At the r²SCAN on HSE06 geometries level, niobium substituting for hafnium neighboring tin substituting for hafnium in monoclinic HfO2 (space group P2_1/c) (charge 0, spin 1/2, about C1 symmetry, nucleus: Hf with 7 O at 2.03 to 2.25 Å, 3.28 Å from the atom with the most spin) shows a local spin population from Voronoi analysis of 0.000 electrons. At the PBEsol on HSE06 geometries level, Mg on Si's site next to vanadium (V, which isn't a vacancy) on Si's site in 4H-SiC (space group P63mc) (4H polytype, charge 0, spin 1/2, on the hexagonal site of Si and the quasi-cubic site of Si, about C1 symmetry, nucleus: Si with 4 C at 1.86 to 1.89 Å, 1.86 Å from the atom with the most spin) shows a local spin population from Voronoi analysis of 0.007 electrons.